First-principles data

At the transition-state theory on rev-vdW-DF2//r²SCAN+rVV10 level, the etch step (*O)3SiF + HCl(g) + H2O(g) → (*O)2SiClF + *OH + H2O(g) (HCl breaking the Si-O back bond, with H2O as the proton's relay) on α-cristobalite SiO₂(101) slab terminated by 4.9 single Si–OH groups per nm² of surface (simulation cell of 1.63 nm²) (remark: r2SCAN+rVV10 missed its lab check on barriers; a lower adsorbed state, with the proton already passed, may exist; the products lie above the transition state) shows a decadic logarithm of the barrier-crossing rate constant in s⁻¹ from the adsorbed state at 25 °C of -15.3, a decadic logarithm of the barrier-crossing rate constant in s⁻¹ from the adsorbed state at 250 °C of -3.2 and a decadic logarithm of the barrier-crossing rate constant in s⁻¹ from the adsorbed state at 600 °C of 3.2.
At the transition-state theory on r²SCAN+rVV10 level, the reaction SiH2Cl* → SiHCl* + H* (decomposition of an adsorbed fragment; the group's H moves to a surface Si atom that is three or more bonds from its site, and its Si atom bonds to a surface Si atom that is two bonds from its site) at the two atoms of one dimer (Si-SiH2Cl and Si-Cl) on clean Si(001)-(2×1) apart from the reaction site (A = 2.36 nm² per surface cell) (remark: this method missed its lab check on barriers; a bare dimer is flat rather than buckled in some state; a spin crossing wasn't calculated) shows a log10 k (k in s⁻¹) at 400 °C of 6.6, a log10 k (k in s⁻¹) at 600 °C of 8.0, a log10 k (k in s⁻¹) at 800 °C of 8.9 and a log10 k (k in s⁻¹) at 1000 °C of 9.6.
According to transition-state theory on RPBE//r²SCAN+rVV10, the reaction SiH2Cl* → SiHCl* + H* (decomposition of an adsorbed fragment; the group's H moves to a surface Si atom that is two bonds from its site, and its Si atom bonds to a surface Ge atom that is two bonds from its site) at the two atoms of one dimer (Si-SiH2Cl and Si-Cl) on otherwise clean Si₀.₅Ge₀.₅(001)-(2×1) coherently strained to Si (−2.0% strain) (A = 2.36 nm² per surface cell) (remark: r2SCAN+rVV10 missed its lab check on barriers; a state with two lone dangling bonds may have a lower, spin-polarized form; one random arrangement of the alloy; the saddle may be that of another motion) has a log10 k (k in s⁻¹) at 400 °C of 7.6, a log10 k (k in s⁻¹) at 600 °C of 8.7, a log10 k (k in s⁻¹) at 800 °C of 9.4 and a log10 k (k in s⁻¹) at 1000 °C of 9.9.